Simulation summary

* AlIr (#221), isolated [100] wire in vacuum, 0.96 nm in diameter,, wire stoichiometry Al₈Ir₈, 16 atoms in the 1D unit cell: RPBE on rescaled r2SCAN geometries (remark: not checked against measurements) energy per atom relative to the bulk crystal at 0 K 0.750 eV/atom, excess energy per unit nominal surface area at 0 K 2.09 J/m2
* the gas-phase dissociative ionization e⁻ + Fe(C2Me2)(CO)3 → Fe(CO)3 + MeC≡CMe⁺ + 2 e⁻, C2Me2: 2-butyne: B2GP-PLYP-D3(BJ)//ωB97X-D3(BJ) (remark: not checked against measurements; the double hybrid and the other functionals disagree; spin-contaminated) thermochemical reaction threshold ΔE(0 K) 12.27 eV
* bare C54 TiSi₂(001) surface, reaction Si(nPr)(OMe)3 → Si(nPr)(OMe)2* + OMe* (Si(nPr)(OMe)3 = trimethoxy(propyl)silane), cell footprint 1.57 nm²: r2SCAN+rVV10 (remark: the slab has a lower form) partial charge of the reacting Ti atom at the transition state from Bader analysis 1.44 e, partial charge of the reacting Si atom at the transition state from Bader analysis 2.25 e, partial charge of the reacting O atom at the transition state from Bader analysis -1.25 e
* O₃ on a (2×2)-O overlayer at hcp hollows on Ru(0001), θ_O = 1/4 ML, non-dissociative adsorption, θ = 0.99 nm⁻²: r2SCAN+rVV10 (remark: a lower site may have been missed; at best metastable, as a reacted form is lower in r2SCAN+rVV10) slab deformation energy 0.13 eV, E_def(adsorbate) 1.11 eV, interaction energy between the deformed adsorbate and the deformed surface -4.91 eV, nonlocal correlation contribution to the adsorption energy (dispersion) -0.30 eV, adsorption-induced change in zero-point energy 0.01 eV, largest harmonic wavenumber of the adsorbed species 851 1/cm